Calculated properties

Stillinger-Weber (force field) run on Zn6TeS5 in P31m finished: volume = 21.3 Å³/atom
HSE06 run on BaSr2Co3O6 in C2 finished: formation energy = -2.12 eV/atom
PBEsol run on Cd3SbBr3 in Pm-3m, -1.2% biaxial strain in the (111) plane finished: reflectance at 589 nm = 29.47 %, refractive index at 589 nm = 2.878, extinction coefficient at 589 nm = 1.133, refractive index at 193 nm = 1.429, extinction coefficient at 193 nm = 1.233
rev-vdW-DF2 run on cubic BrI in No. 216 finished: density = 3.465 g/cm³, mean distance to the nearest neighbour = 3.181 Å, shortest distance from I to another atom = 3.181 Å; vs experiment: BrI (Cmc21): density = 4.4157 g/cm³ (273 K)
PBEsol run on monoclinic Gd2O3 in C2/m finished: shortest distance from Gd to another atom = 2.215 Å
SevenNet-l3i5 (machine-learned potential) run on trigonal TaFe2P2 in No. 164 finished: shear modulus (Hill average) = 74.16 GPa, Young's modulus (Hill average) = 199.5 GPa, elastic constant C11 = 332.5 GPa, elastic constant C12 = 209.8 GPa, elastic constant C13 = 155.9 GPa, elastic constant C33 = 259.5 GPa
PBEsol run on hexagonal HfNi6Ge6 in No. 191, biaxially strained by +1.5% in the (0001) plane finished: volume = 13.4 Å³/atom
r2SCAN run on tetragonal Sc3CoAg2 in No. 123, in the unit cell of Sc3CoCu2 finished: density of states within about 0.2 eV of the Fermi level = 0.705 states/eV per atom
PBEsol run on tetragonal Hf2Pt2Co2ZnGa in No. 115 finished: net magnetic moment = 0.28 μB/atom
r2SCAN run on nickeline (NiAs) in No. 194, biaxially strained by +1.5% in the (0001) plane finished: strain normal to the (0001) plane = -1.228 %
PBEsol+DMFT run on trigonal MnN2Se2 in No. 164, under biaxial strain of +3% in the (0001) plane, other dimensions fixed finished: largest lasting moment of a d shell in the paramagnet = 3.436 μB, largest instantaneous moment of a d shell = 3.640 μB
PBEsol run on Hg2Pb3S3Se2 in Imm2 finished: formation energy = -0.33 eV/atom